Calculated properties

crystal	theory	remark	result
Σ27(115) grain boundary in Co with H at interstitial sites 1 and 3 and substitutional P at the tight site	r2SCAN	-	segregation energy per defect -0.294 eV; boundary energy 0.179 J/m²; excess volume 0.757 Å
O-doped Mo Σ3(110) twist GB (interstitial site 1)	LDA (Quantum ESPRESSO, on a learned potential's structure)	-	segregation energy per defect -1.43 eV; boundary energy -0.393 J/m²
indium interstitial at site 3 (4 Ti, 3 Ge and 3 Si neighbours) in an amorphous Ti0.50(Si,Ge)0.50 contact layer on Si0.5Ge0.5 (sample 17)	HSE06 (our DFT code, unrelaxed)	-	segregation energy from the bulk 0.488 eV; shift of the electron barrier 0.023 eV
S_Si defect coordinated to 1 Ti and 4 Si at site 2 in plane 1 of Si/a-Ti0.33Si0.67 junction sample 3	r2SCAN	-	volume added by the dopant -2.34 Å³; energy left once the dopant is taken out 0.0015 eV; volume change left once the dopant is taken out, in size 0.28 Å³
a Σ13(510) grain boundary in Mo with O in hole 1 and C in hole 2 and C in hole 3	PET-MAD (a learned potential)	-	segregation energy per defect -1.20 eV; boundary energy -0.587 J/m²; excess volume 0.792 Å
oxygen on a +2.5% strained platinum (111) surface with a layer of iridium just beneath the top atomic layer	PET-MAD (a learned potential)	-	O adsorption energy at 1/4 ML -2.22 eV; O adsorption energy from 1/4 to 1/2 ML -1.67 eV; O adsorption energy from 1/2 to 1 ML -0.788 eV; upright O vibration at 1/4 ML 424 cm⁻¹
O2/Ru(0001) system with +8% lattice strain and no preadsorbed species	the mean of r²SCAN and BEEF-vdW	may be unconverged	work function before O2 arrives 4.73 eV
Si hopping along O-Pt(for Si⁴⁺)-O at a Si(001)/SiO2 interface, model B (around 1: Si-O-Si 123° and 150°) at -3.0% strain	PET-MAD (a learned potential)	-	formation energy relative to the atom in crystalline Si -2.20 eV; energy change in the hop -1.99 eV
Mo Σ5(310) GB with interstitial P (site 1) and substitutional F (large-volume site)	PET-MAD (a learned potential)	-	segregation energy per defect -2.39 eV; boundary energy -3.22 J/m²; excess volume 1.86 Å
oxygen adsorbed on a single atomic layer of titanium on ruthenium (0001)	PET-MAD (a learned potential)	-	O adsorption energy at 1/4 ML -6.34 eV; O adsorption energy from 1/4 to 1/2 ML -6.00 eV; O adsorption energy from 1/2 to 1 ML -5.61 eV; upright O vibration at 1/4 ML 551 cm⁻¹
the insertion of AlF into H3Ge-Cl	CCSD(T) at the basis limit	-	binding energy of the complex 15.24 kJ/mol; insertion barrier 65.29 kJ/mol; reaction energy -175.01 kJ/mol
Ru (20-23) grain boundary with C at interstitial site 1	r2SCAN	-	excess volume 0.363 Å; specific resistance 0.6762 fΩ m²
Ir Σ9(221) GB with interstitial S at site 1	PET-MAD (a learned potential)	-	segregation energy per defect -1.01 eV; boundary energy 0.438 J/m²; excess volume 0.634 Å
carbon diffusion step along a linkage running from substitutional Sn at the Si(0) position through Si(III) to O at the interface between Si(110) and SiO2 (model G, entry no. 7, r(Si–Si) = 2.42 Å, θ(Si–O–Si) = 128°), strained by -2.0%	r²SCAN (CP2K, relaxed)	-	formation energy relative to the atom in crystalline Si 1.78 eV; energy change in the hop 1.77 eV
Σ3(111) grain boundary in Cu, second form, with its roomy atom taken out and S for its tight atom, in a 4-fold cell	PET-MAD (a learned potential)	-	segregation energy per defect -0.109 eV; boundary energy 0.799 J/m²; excess volume 1.03 Å
interstitial C in the amorphous film of an a-Ti0.50Ge0.50/Ge contact (site 3, coordinated by 1 Ge, sample 2)	PET-MAD (a learned potential, unrelaxed)	-	segregation energy from the bulk 0.979 eV
selenium dopant replacing germanium at site 5 of atomic plane 3 (coordinated by 2 Ge and 2 Si) at the interface between Si0.5Ge0.5 and amorphous Ti0.50(Si,Ge)0.50, wide sample 7	r2SCAN	-	volume added by the dopant -2.37 Å³; energy left once the dopant is taken out 0.00046 eV; volume change left once the dopant is taken out, in size 0.26 Å³
O adsorbed on monolayer Pt on Ir/Ru(0001) under +4% strain	PET-MAD (a learned potential)	-	O adsorption energy at 1/4 ML -1.99 eV; O adsorption energy from 1/4 to 1/2 ML -1.38 eV; O adsorption energy from 1/2 to 1 ML -0.314 eV; upright O vibration at 1/4 ML 440 cm⁻¹
a Σ27(115) grain boundary in Co with Si for its tight atom	LDA (VASP)	-	segregation energy per defect -0.0261 eV
In for Si in plane 2 (site 1, with 1 Hf and 4 Si as neighbours) at a contact of amorphous Hf0.50Si0.50 on Si, sample 3	r2SCAN	-	volume added by the dopant 5.91 Å³; energy left once the dopant is taken out 0.0013 eV; volume change left once the dopant is taken out, in size 0.26 Å³
O* on Cs(110)	PET-MAD (a learned potential)	-	O adsorption energy at 1/4 ML -4.23 eV; O adsorption energy from 1/4 to 1/2 ML -3.35 eV; O adsorption energy from 1/2 to 1 ML -2.52 eV; upright O vibration at 1/4 ML 235 cm⁻¹
P_Si defect coordinated to 1 Ti and 4 Si at site 2 in plane 2 of Si/a-Ti0.50Si0.50 junction sample 7	PET-MAD (a learned potential, unrelaxed)	-	segregation energy from the bulk -0.212 eV
O on W(110) exposed to 1 L O2 at 350 K	PET-MAD (a learned potential)	-	adsorption energy of the last O atoms -4.90 eV; mean O adsorption energy -4.86 eV
oxygen on a -2% strained rhodium (111) surface with a layer of zinc just beneath the top atomic layer	BEEF-vdW (VASP)	-	O adsorption energy at 1/4 ML -1.88 eV; O adsorption energy from 1/4 to 1/2 ML -1.04 eV; O adsorption energy from 1/2 to 1 ML -0.269 eV; change in work function at 1/4 ML 0.36 eV; upright O vibration at 1/4 ML 526 cm⁻¹
S_Si point defect in layer 1 of Si0.5Ge0.5/a-Ti0.50(Si,Ge)0.50 interface sample 3 (site 3, coordination environment: 2 Ti, 1 Ge, 2 Si)	PET-MAD (a learned potential, unrelaxed)	-	segregation energy from the bulk -1.77 eV
insertion CClBr + H3C–SiH3 → H3C–CClBr–SiH3	OrbMol (a learned potential, on PBE0 structures)	-	insertion barrier 50.41 kJ/mol; reaction energy -292.78 kJ/mol; singlet-triplet gap of the attacker 76.16 kJ/mol
Ga for Si in plane 3 (site 4, with 4 Si as neighbours) at a contact of amorphous Co0.50Si0.50 on Si, sample 3	HSE06 with spin–orbit coupling	-	segregation energy from the bulk -0.551 eV; shift of the electron barrier 0.600 eV
In_Si defect coordinated to 2 Ti and 4 Si at site 2 in plane 2 of Si/a-Ti0.50Si0.50 junction sample 9	r²SCAN (VASP, relaxed, spin orbit: False)	-	segregation energy from the bulk -1.27 eV; shift of the electron barrier 0.126 eV; volume added by the dopant 8.16 Å³
a Σ3(111) grain boundary in Cu with Si in hole 1	r²SCAN (CP2K, on a learned potential's structure)	-	specific resistance 0.2718 fΩ m²
Si hop via Si(0)–Sn_Si–O, with Sn in place of Si(III), at the (001) Si/SiO2 boundary (model A, entry no. 1: r_Si–Si = 2.39 Å, θ_Si–O–Si = 118°)	PET-MAD (a learned potential)	-	formation energy relative to the atom in crystalline Si 3.95 eV; energy change in the hop -2.52 eV
a Σ5(210) grain boundary in Rh with H in hole 2 and Cl for its roomy atom	LDA (SIESTA, on a learned potential's structure, single-ζ)	-	specific resistance 0.8429 fΩ m²
As for Ge in plane 5 (site 3, with 3 Ge and 1 Si as neighbours) at a contact of amorphous Ti0.50(Si,Ge)0.50 on Si0.5Ge0.5, sample 9	r²SCAN (VASP, relaxed)	-	segregation energy from the bulk -0.229 eV; shift of the electron barrier -0.758 eV; volume added by the dopant 4.88 Å³